Simulation summary

We ran PET-OMAD-S (machine-learned potential) on NbP (I41md) and found that its volume is 16 Å³/atom.